Computed values

Calculations on a phosphorus–chlorine defect pair (P_Si–Cl_C) in 4H-CSi (4H polytype, charge +1, spin 1/2, on the hexagonal site of C and the hexagonal site of Si, about Cs symmetry, nucleus: Si with 4 C at 1.89 to 1.90 Å, 2.65 Å from the atom with the most spin) with DD-PBE0 on HSE06 geometries yield a net spin on the atom (in its Voronoi cell) of 0.053 electrons.
With DD-PBE0 on HSE06 geometries, we obtain for an iridium-for-tin substitution (Ir_Sn) in tetragonal rutile O₂Sn (charge +2, spin 1/2, about D2h symmetry, nucleus: Sn with 6 O at 2.05 to 2.08 Å, 5.87 Å from the atom with the most spin, mean of 4 alike) a net spin on the atom (in its Voronoi cell) of 0.000 electrons.